| Formula | Space group | System | Theory | Remark | Result |
|---|---|---|---|---|---|
| AgInSe4Sn | I-4, tetragonal | at a temperature of 600 K | r²SCAN+rVV10 | - | κ_lat (a axis) 0.91 W/m-K; κph ∥ b 0.91 W/m-K; LTC along the c-axis 0.91 W/m-K |
| zinc germanate (Zn2GeO4) | R-3, rhombohedral | electrons | r²SCAN + SOC | - | maximum power factor per unit relaxation time (PF/τ) at room temperature 2.3 ×10¹⁰ W/(m K² s); maximum power factor per unit relaxation time (PF/τ) at 600 K 6.2 ×10¹⁰ W/(m K² s); maximum power factor per unit relaxation time (PF/τ) at 900 K 11 ×10¹⁰ W/(m K² s) |
| BaCuF4 | Cmc21, orthorhombic | - | DFT-r2SCAN | - | heat capacity per unit mass at constant volume and 298 K 0.481 J/(g K) |
| C6H4CdN4S2 | P21/m | - | r²SCAN+rVV10 | without LO-TO splitting | highest Γ-point phonon frequency 3192 cm^-1 |
| S4Te3Y4 | C2/m, monoclinic | electrons | HSE06 + SOC | - | Seebeck coefficient at room temperature and a carrier concentration of 1e+18 cm⁻³ -518 μV K⁻¹; Seebeck coefficient at room temperature and a carrier concentration of 1e+19 cm⁻³ -327 μV K⁻¹; Seebeck coefficient at room temperature and a carrier concentration of 1e+20 cm⁻³ -185 μV K⁻¹; Seebeck coefficient at room temperature and a carrier concentration of 1e+21 cm⁻³ -61 μV K⁻¹ |
| molybdenum dinitride (MoN2) | P-6m2, hexagonal | at a temperature of 600 K | DFT-r2SCAN | - | 3rd-order/2nd-order force ratio in percent for thermal displacements with classical statistics 14; percent of heat-carrying phonon scattering due to four-phonon processes 2; tunnelling contribution as a percentage of thermal conductivity 0.00 |
| In4P4SZn | R3m, rhombohedral | S 2p3/2 core level | DFT-HSE06 | - | binding energy EB (E_VBM = 0) 161.26 eV |
| cinnabar-type mercuric oxide | - | holes | r²SCAN + SOC | - | Seebeck coefficient at 600 K and a carrier concentration of 1e+18 cm⁻³ 776 μV K⁻¹; Seebeck coefficient at 600 K and a carrier concentration of 1e+19 cm⁻³ 578 μV K⁻¹; Seebeck coefficient at 600 K and a carrier concentration of 1e+20 cm⁻³ 381 μV K⁻¹; Seebeck coefficient at 600 K and a carrier concentration of 1e+21 cm⁻³ 192 μV K⁻¹ |
| B2CaS6Sn | R-3, rhombohedral | at a temperature of 300 K | DFT-r2SCAN | - | median phonon mean free path for heat conduction 29 nm; median vg of heat-carrying phonons 2.6 km/s; κ-weighted median phonon relaxation time 9.6 ps |
| RbSb(SO4)F2 | Pna21 | - | DFT-r2SCAN | - | first moment of the normalized rubidium partial phonon density of states 71 cm^-1; first moment of the normalized antimony partial phonon density of states 150 cm^-1; first moment of the normalized sulfur partial phonon density of states 669 cm^-1; first moment of the normalized oxygen partial phonon density of states 476 cm^-1; first moment of the normalized fluorine partial phonon density of states 287 cm^-1 |
| MgCd7Te8 | F-43m | electrons | HSE06 + SOC | - | Seebeck coefficient at 900 K and a carrier concentration of 1e+18 cm⁻³ -363 μV K⁻¹; Seebeck coefficient at 900 K and a carrier concentration of 1e+19 cm⁻³ -180 μV K⁻¹; Seebeck coefficient at 900 K and a carrier concentration of 1e+20 cm⁻³ -63 μV K⁻¹ |
| HfMg2O6Sn | R3, rhombohedral | - | DFT-HSE06 | - | ε_inf 3.61; refractive index n 1.90; birefringence 0.019; optical reflectivity at photon energies below Eg 0.096; electronic polarizability 12.5 Å³ per formula unit |
| CoF12P2 | P-1, triclinic | - | DFT-HSE06 | - | ε_inf 2.03; refractive index n 1.42; birefringence 0.012; optical reflectivity at photon energies below Eg 0.030; electronic polarizability 9.98 Å³ per formula unit |
| As2P | Cm, monoclinic | - | r²SCAN+rVV10 and r²SCAN | signs depend on the cell's orientation | piezo coefficient d11 -2.8 pC/N; piezo coefficient d12 0.3 pC/N; piezo coefficient d13 0.1 pC/N; piezo coefficient d15 4.0 pC/N; piezo coefficient d24 0.7 pC/N; piezo coefficient d26 -4.1 pC/N |
| 2H-aluminum phosphide | - | - | DFT-r2SCAN | signs depend on the cell's orientation | SHG coefficient d33 15.9 pm/V; SHG coefficient d31 -7.06 pm/V |
| TlCu2O2 | Imma | - | DFT-r2SCAN | - | root-mean-square displacement of oxygen atoms along a at 298 K 0.138 Å; u_rms(O) along b at 298 K 0.109 Å; root mean square atomic displacement (O, ∥ c, 298 K) 0.119 Å |
| NiO8P2Ti | R3, rhombohedral | - | DFT-HSE06 | - | ε_inf 3.33; refractive index n 1.82; birefringence 0.012; optical reflectivity at photon energies below Eg 0.085; electronic polarizability 14.9 Å³ per formula unit |
| monoclinic lanthanum oxyorthosilicate | - | - | DFT-r2SCAN | - | direction-averaged coefficient of linear thermal expansion (CLTE) at room temperature 5.8 ppm/K; mean CLTE, 300 K to 1000 K 6.7 ppm/K; mean linear CTE at room temperature (full QHA) 5.9 ppm/K; average Gruneisen parameter at room temperature 0.68; thermal pressure coefficient at room temperature 1.4 MPa/K; ΔVZP/V_static 0.52 % of volume |
| CaGe2O5 | P-1, triclinic | - | DFT-r2SCAN | - | pressure dependence ∂νi/∂P of the highest-frequency vibration 6.3 cm-1/GPa; mode Grüneisen parameter γ(ω_max) 0.91; incompressibility 125 GPa |
| cubic zirconium tungstate | P213, cubic | - | DFT-r2SCAN | signs depend on the cell's orientation | Pockels coefficient r41 -0.49 pm/V |
| InSnO2F | P4mm | - | r²SCAN and r²SCAN+rVV10 | - | static dielectric constant κ 31 |
| CrGeNbO6 | P42nm, tetragonal | - | r²SCAN+U and HSE06 | - | elastic tensor component C11 305 GPa; elastic tensor component C12 200 GPa; elastic tensor component C13 157 GPa; elastic tensor component C33 493 GPa; elastic tensor component C44 114 GPa; elastic tensor component C66 234 GPa |
| palladium diphosphide (PdP2) | Pa-3, cubic | - | DFT-r2SCAN | may be too low, without LO-TO splitting | ω_max 500 cm^-1 |
| CdZnO2 | Cmc21 | - | DFT-r2SCAN | - | static dielectric constant κ 13 |